Computed values

SevenNet-l3i5 (machine-learned potential) gives Ti3NbN4 (space group Pm-3m) a wavenumber of the lowest-lying optical phonon at the Brillouin zone centre (negative if imaginary) of 162.5 cm^-1.